crystal, space group, method, mixing energy relative to InO and AlO in the I4/mmm structure [meV per atom]
AlInO2, "I4mm, #107", B3PW91, -27.67